Calculated properties

rev-vdW-DF2 run on reaction Ru(EtCp)(dmpd)* → Ru(CH3C(CH)CHC(CH2)CH3)(EtCp)* + H* on Ru(0001) precovered with 1.3 dmpd per nm², 1.59 nm² cell, dmpd: 2,4-dimethylpentadienyl (remark: this method missed its lab check on clean surfaces' barriers; it binds differently on the clean surface) finished: transition-state energy relative to that on the clean surface, both referenced to the gas phase = 0.62 eV
RPBE//rev-vdW-DF2 run on the reaction NH3* + Cl* → NH2* + HCl* on Mo(110) precovered with 8.9 Cl per nm², 1.12 nm² cell (remark: the barrier may be too high, as the path starts above the reactants' lowest state; the layer rearranges into a higher form than its reference, and a lower one may exist; it binds differently on the clean surface; the clean surface's value is doubtful) finished: transition-state energy relative to that on the clean surface, both referenced to the gas phase = 1.91 eV
rev-vdW-DF2 run on reaction Rh(acac)(cod)* → Rh(cod)* + acac* on Rh(111) precovered with 0.6 acac per nm², 1.57 nm² cell, acac: acetylacetonate, cod: 1,5-cyclooctadiene (remark: this method missed its lab check on clean surfaces' barriers; DFT didn't follow the whole path; the clean surface's value is doubtful) finished: transition-state energy relative to that on the clean surface, both referenced to the gas phase = 0.02 eV